First-principles data

Formula, Symmetry, System, Theory, Remark, Density of states within about 0.2 eV of the Fermi energy [states/eV per atom]
InAgAu2 (100), I-4m2, film thickness 8.2 Å, PBEsol, doubtful, 0.367